First-principles data

Crystal; Symmetry; System; Method; Remark; Defect formation enthalpy ΔHf [eV]
Co₄LaCa; F4̄3m; neutral calcium vacancy (VCa), 24-atom host supercell, chemical potentials taken from the elemental phases; r2SCAN meta-GGA; -; -0.08
Hf₂Te₃; R3̄; neutral hafnium vacancy (VHf) (7-fold site), 30-site supercell, μ_Te at the Te-rich limit; r2SCAN+D3(BJ); doubtful: it includes the strain energy of another functional's geometry; -1.06
Cu₂Zr₂Si₂AsP; P4mm; neutral phosphorus vacancy (VP), 32-atom host supercell, chemical potentials taken from the elemental phases; HSE06 hybrid DFT; doubtful: it includes the strain energy of another functional's geometry; 2.71
Ni₄PtCo₂Fe; Pmmm; neutral antisite nickel on the cobalt sublattice (NiCo), 32-atom host supercell, chemical potentials taken from the elemental phases; r2SCAN+rVV10; -; 0.01
VPt6Pd; P4/mmm; neutral O interstitial, 32-atom cell, from the pure elements; DFT (PBEsol); -; 2.92
Al4GeSiO10; Amm2; neutral O vacancy (site 5 of 6), 48-atom cell, from the pure elements; r2SCAN meta-GGA; -; 5.16
AlTa₂; I4₁/amd; neutral tantalum vacancy (VTa) (next to 4 Al and 8 Ta), 24-site supercell, μ_Al at the Al-rich limit; SevenNet-l3i5 (machine-learned potential); -; 2.11
Hf8C5N3; R-3m; neutral C vacancy (site 1 of 3), 32-atom cell, from the pure elements; PET-OMAD-S (machine-learned potential); -; 1.99
Zn₂CdMgO₄; Cmmm; neutral antisite magnesium on the cadmium sublattice (MgCd), 32-atom host supercell, chemical potentials taken from the elemental phases; DFT-LDA; doubtful: it includes the strain energy of another functional's geometry; -3.61
Pt₂IrZr; P4/mmm; neutral interstitial nitrogen atom (Nᵢ), 32-atom host supercell, chemical potentials taken from the elemental phases; DFT (PBEsol); -; 1.88
Ga₂CuSc₂; P4/mbm; neutral antisite scandium on the gallium sublattice (ScGa), 30-atom host supercell, chemical potentials taken from the elemental phases; SevenNet-l3i5 (machine-learned potential); -; 1.57
Ca3MgPd8; P1; neutral Ca vacancy (next to 3 Ca, 1 Mg and 12 Pd), 36-atom cell, from the pure elements; MS0; doubtful: it includes the strain energy of another functional's geometry; 2.25
FeAgI₄; I4̄; neutral iron vacancy (VFe), 30-atom host supercell, chemical potentials taken from the elemental phases; HSE06 hybrid DFT; "not the ground state; doubtful: it includes the strain energy of another functional's geometry"; 3.69
Sn₂GeSi₉; Pmm2; neutral germanium vacancy (VGe), 48-atom host supercell, chemical potentials taken from the elemental phases; MS-PBEl; doubtful: it includes the strain energy of another functional's geometry; 1.65
Ca2Zn3Ga4Al; P-4m2; neutral Ca vacancy, 40-atom cell, from the pure elements; PET-MAD-S 1.6 (machine-learned potential); -; 3.13
AuKSe₂; P4/mbm; neutral potassium vacancy (VK), 32-atom host supercell, chemical potentials taken from the elemental phases; r2SCAN meta-GGA; -; 3.43